formula	space group	system	functional	remark	K<sub>0</sub> [GPa]	experiment
Sn3C2Ge	Imm2	-	PBE+D3	-	82	-
Cd2HgSeTe2	P3m1	-	PBE	-	38	-
Sc<sub>3</sub>Y<sub>2</sub>N<sub>5</sub>	I4/mmm	-	PET-OMAD-S (machine-learned potential)	-	179	-
Ga<sub>3</sub>NAs<sub>2</sub>	I-4m2	cell parameters taken from Al<sub>3</sub>NAs<sub>2</sub>	PET-OMat-S (machine-learned potential)	-	101	-
CaF<sub>2</sub>	Pnnm	-	PBEsol	-	68	CaF2 (Fm-3m): bulk modulus 86 GPa (from single-crystal elastic constants)
PtPdGe	I-4m2	-	PET-OMat-S (machine-learned potential)	-	155	-
MgZn<sub>2</sub>S<sub>2</sub>Se	Imm2	-	PBEsol	-	67	-
CsCl-type TiNi	-	-	PET-OMat-S (machine-learned potential)	-	154	bulk modulus 140 GPa (B2)
ordered W<sub>0.5</sub>Mo<sub>0.5</sub>N	P3m1	-	MACE-MPA-0 (machine-learned potential)	-	203	-
Ga<sub>5</sub>AlP<sub>3</sub>As<sub>3</sub>	Cm	-	PET-OMat-S (machine-learned potential)	-	67	-
V<sub>2</sub>Mo<sub>2</sub>O<sub>11</sub>	R-3m	-	PBE+D3(BJ)	-	57	-
Ru<sub>2</sub>FePb	Fm-3m	-	PBE	-	184	-
hexagonal CdSe	-	-	revPBE+D3	-	51	bulk modulus 53 GPa
InGa2As3	P3m1	-	GFN1-xTB (tight binding)	-	59	-
ScTaO<sub>4</sub>	Pmn2<sub>1</sub>	-	SevenNet-l3i5 (machine-learned potential)	-	108	-
Mn<sub>2</sub>PCl	P-6m2	-	MACE-MPA-0 (machine-learned potential)	-	47	-
ordered Hf<sub>0.25</sub>Zr<sub>0.25</sub>Ti<sub>0.5</sub>N	C2/m	-	SevenNet-l3i5 (machine-learned potential)	-	249	-
zinc-blende InP	F-43m	-	LDA	-	71	bulk modulus 71.1 GPa (zincblende, single crystal, 300 K, from measured elastic constants, ultrasonic wave velocities)
TiSiC<sub>2</sub>	P-4m2	-	r2SCAN+rVV10	-	195	-
WGe<sub>2</sub>	P6<sub>2</sub>22	-	PBEsol	-	190	-
InAlAsSb	R3m	-	PET-MAD-S 1.6 (machine-learned potential)	-	52	-
CuSnO<sub>2</sub>	P4mm	-	LDA	doubtful: it relaxed to a cell whose proportions differ from the given one's by over 8%	60	-
ordered In<sub>0.5</sub>Al<sub>0.5</sub>P<sub>0.5</sub>Sb<sub>0.5</sub>	P3m1	cell parameters taken from InAlAsSb	PET-OMat-S (machine-learned potential)	-	40	-
GeSi2C2Sn	P3m1	-	SevenNet-l3i5 (machine-learned potential)	-	111	-